According to GGA-PBEsol, Ta2Co2Ag (P4/mbm) has an average DOS within approximately ±0.2 eV of the Fermi level of 0.795 states/eV per atom, a polycrystalline shear modulus in the Voigt-Reuss-Hill approximation of 81.17 GPa, an E_VRH of 216.2 GPa, a C11 of 287.6 GPa, a C12 of 165.9 GPa and a C13 of 176.0 GPa.